DFT-PBE gives a Zn-for-Si substitution (Zn_Si) (next to 2 Si, 2 Ti and 3 Zr) in PtTiZr2Si4 (Pm, No. 6) (6.25% Zn-doped) an a of 5.093 angstrom, a unit-cell edge length b of 3.775 angstrom, a c of 6.963 angstrom, an average distance from the dopant site to its 7 nearest neighbors of 2.731 angstrom and a volumetric strain based on volume per atom of -0.871 %.